At the r2SCAN+rVV10 level, Co1 Ta2 [I4/mcm, No. 140] shows a density of states within about 0.4 eV of the Fermi energy of 0.860 states/eV per atom.